DFT results

## gaseous HfMeCl3⁺, doublet, cation of: trichloro(methyl)hafnium
ωB97X-D3(BJ) results
zero-point vibrational energy: 0.984 eV
lowest harmonic frequency: 68 1/cm
maximum harmonic wavenumber ν̃_max: 3219 1/cm

## α-Al2O3 in R-3c, Cr at the Al position (CrAl), minimum-energy configuration at every charge state
r2SCAN results
remark: not checked against measurements
Ω_rel at q = 0: 3.2 Å3

## H4Li4Rh in I4/m, geometry optimized at the r²SCAN level
HSE06 + Boltzmann transport with a constant mean free path results
remark: the same calculation in r2SCAN missed its lab check; a component's sign depends on the scattering that is assumed
ordinary Hall coefficient for B ∥ a and ωcτ ≪ 1 at 295 K (RH < 0 for electrons): -0.554 ×10⁻¹⁰ m³/C
295 K low-field ordinary Hall coefficient (B along c, electrons negative, holes positive): -9.97 ×10⁻¹⁰ m³/C
directional mean of the ordinary Hall coefficient for ωcτ ≪ 1 at 295 K (RH < 0 for electrons): -3.69 ×10⁻¹⁰ m³/C

## ring opening of cyclic C6* to a C6* chain on the Ru(0001) surface, chain-C6: a chain of bare carbon atoms, ring-C6: a ring of bare carbon atoms
optB88-vdW//rev-vdW-DF2 results
remark: not checked against measurements
reaction energy with each species adsorbed separately: -0.52 eV

## a single Mo adatom at a B step (with a triangular microfacet) of Pt(111)
RPBE results
remark: the same calculation in r2SCAN+rVV10 missed its lab check on metal adatoms; the adatom is metastable, as it's lower once it enters or rearranges the surface; the program warned about an electronic state
adatom adsorption energy at the lower step edge, referenced to the isolated atom (negative if bound): -5.012 eV

## F_O in a-Ga2O3, O site with Ga nearest neighbors at 1.86, 1.94, 2.05 and 2.08 Å before doping, EC − EF = 0, energies referred to ½F2 and ½O2
HSE06 results
remark: a learned potential made the glass; not checked against measurements; one site in one model; a lower form of another sort isn't counted
defect formation energy E^f[X^q] for q = +1: 0.44 eV

## gaseous RhMe(CO), name: carbonyl(methyl)rhodium
CCSD(T)//ωB97X-D3(BJ) results
remark: not checked against measurements
ionization energy without geometry relaxation: 7.99 eV
adiabatic ionisation energy: 7.91 eV
vertical EA: 0.41 eV
adiabatic electron affinity: 1.44 eV
vertical electron detachment energy of the anion: 2.33 eV

## interstitial O near the interface of amorphous HfO2 on amorphous In3GaZn2O8, 1.8 Å into the amorphous In3GaZn2O8 from interface 1, bonded to 1 Hf + 1 O at charge +2, bonded to 1 Hf + 2 Zn at charge -2
HISS results
remark: one site in one model; its depth differs with its charge; the same calculation in HSE06 missed its lab check
defect effective U parameter centered on charge state +1: 0.00 eV
defect effective U parameter centered on charge state 0: 1.70 eV
defect effective U parameter centered on charge state -1: -0.82 eV

## the aqueous cleavage of the Si-N bond of SiF3-NH2 (a cluster model of silicon nitride) by water, 3 further explicit waters, in pure water, associative path
LC-ωPBE-D3(BJ)/SMD//B3LYP-D4 results
remark: this method missed its lab check; the change with temperature is unreliable; ωB97M-V's Si-N barriers are far below those from measured etch rates
base-10 logarithm of the per-bond Eyring rate (s⁻¹) in neat water at 80 °C: 6.6
base-10 logarithm of the per-bond Eyring rate (s⁻¹) in neat water at 160 °C: 8.0

## the reaction SiH3Br* → SiH2Br* + H* on Si-terminated hexagonal MoSi2(10-11)
r2SCAN+rVV10//rev-vdW-DF2 results
remark: the same calculation in rev-vdW-DF2 missed its lab check; the saddle is mainly another motion than the bond's breaking; further bonds break past the saddle
activation barrier relative to the adsorbed reactant: 0.22 eV
transition-state energy relative to the gas-phase reactant: -0.17 eV

## gas-phase reaction HfBr(NMe2)3 → HfBr(NMe2)2 + NMe2
ωB97M-V//PBE0-D3(BJ) results
remark: not checked against measurements
bond strength as the dissociation enthalpy at T = 298 K: 405.2 kJ/mol
Gibbs free energy change of the reaction at 298 K and 1 bar: 344 kJ/mol
Gibbs free energy change of the reaction at 500 K and 1 bar: 301 kJ/mol
Gibbs free energy change of the reaction at 700 K and 1 bar: 259 kJ/mol

## gaseous TaCl4(OPh)⁺, doublet, cation of: tetrachloro(phenoxo)tantalum
ωB97X-D3(BJ) results
widest Cl–Ta–O angle: 175 degrees

## zinc-blende InP in F-43m, Au at the In position (AuIn), N↑ − N↓ equivalent to 3 μB at q = +1 and 2 μB at q = 0
r2SCAN results
remark: the spin is unsure; one charge would lose its carrier to a band; this method missed its lab check
trap level Et − Ev (1+/0): -0.03 eV
trap depth Ec − Et (1+/0): 1.06 eV
experiment: InP (F-43m): defect level below the conduction band = 0.55 eV (for Au, donor, isolated substitutional, DLTS), defect level below the conduction band = 0.55 eV (for Au, donor, substitutional, DLTS)

## HfO4Zr in P-1, Pb at the Hf position (PbHf), chemically ordered alloy
G₀W₀@r2SCAN + r2SCAN relaxation energies results
remark: spin-orbit coupling matters here, and is left out; the host's gap may be too narrow; the carriers probably lie mostly on the host's atoms; not converged with the cell's size; not checked against measurements
trap level Et − Ev (0/2-): 3.02 eV

## gas-phase dissociative electron attachment e⁻ + HfCp(OH)2 → HfCp(OH) + OH⁻
PBE0-D3(BJ)//ωB97X-D3(BJ) results
remark: not checked against measurements
thermochemical reaction threshold ΔE(0 K): 3.87 eV

## gaseous Co(NH2)(chd), name: amido(1,3-cyclohexadiene)cobalt
r2SCAN-D4//ωB97X-D3(BJ) results
remark: a ground state's spin is unsure
singlet–triplet electronic energy gap (ES − ET): 0.03 eV

## α-quartz O2Si, Fe at the Si position (FeSi), chemical potentials referenced to the elemental phases
r2SCAN with HSE06 band edges results
remark: not checked against measurements
energy of defect formation with the Fermi level at the gap centre: 5.44 eV
stable charge state q at midgap EF: -1 e

## gas-phase dissociative ionization e⁻ + TiCl2(OtBu) → TiCl(OtBu)⁺ + Cl + 2 e⁻
r2SCAN-D4//ωB97X-D3(BJ) results
remark: not checked against measurements
thermochemical reaction threshold ΔE(0 K): 11.72 eV

## a-InGaZnO4 cooled at a rate of 270 × 10¹² K/s, Ga atom (bonded to 4 O; 3.96 Å from the defect) at an O vacancy (charge 0; the missing O was bonded to 1 In and 2 Zn; nearest metals Zn at 1.4 Å, In at 1.7 Å, Zn at 1.8 Å, In at 3.2 Å and Zn at 3.5 Å)
r2SCAN results
remark: such values missed their lab check; a learned potential made the glass; the structure isn't a minimum in HSE06
gallium-71 quadrupolar coupling C_Q: 19.9 MHz
EFG asymmetry parameter η: 0.51

## gas-phase reaction SiH4 + HCl → SiH3Cl + H2
ωB97M-V//ωB97X-D3(BJ) results
ratio of the Eckart tunneling-corrected to the uncorrected rate constant for the highest TS at 100 °C: 1.9
ratio of the Eckart tunneling-corrected to the uncorrected rate constant for the highest TS at 200 °C: 1.5
ratio of the Eckart tunneling-corrected to the uncorrected rate constant for the highest TS at 300 °C: 1.3
ratio of the Eckart tunneling-corrected to the uncorrected rate constant for the highest TS at 400 °C: 1.2

## baddeleyite-type TiO2 with 5 Zr for Ti in 8 formula units, disorder modeled by one quasirandom supercell at zero stress
PBEsol results
remark: not checked against measurements; these methods wrongly put other TiO2 phases below rutile; the baddeleyite-type cell's phonons weren't tested
relative energy (rutile = 0): -108.4 meV per formula unit

## Si4O5N2 on Si(001), Si dangling bond (backed by three Si, a model of the Pb1 centre) near the interface, 1.0 Å into the Si from interface 2, total charge 0, reaction: Si-H → bare Si + H on a nearby anion
HISS results
remark: one path at one site in one model; the same calculation in HSE06 missed its lab check
Ea,fwd: 2.18 eV
activation energy of the reverse reaction: 0.08 eV
energy change of the reaction (products minus reactants): 2.10 eV

## gaseous TaH2
PBE0-D3(BJ) results
minimum Ta-H distance from the central atom to a ligand: 1.771 Å
longest tantalum-hydrogen distance from centre to ligand: 1.781 Å
IAO atomic charge at the Ta center: 0.60 e
q_Bader(Ta), central atom: 1.01 e

## an isolated pair of neutral V and Xe atoms, lowest electronic state found, spin-unrestricted
scalar-relativistic r2SCAN results
twice the total spin projection (2S_z) at 2.2 Å: 5
twice the total spin projection (2S_z) at 2.4 Å: 5
twice the total spin projection (2S_z) at 2.6 Å: 5
twice the total spin projection (2S_z) at 2.8 Å: 5
twice the total spin projection (2S_z) at 3 Å: 5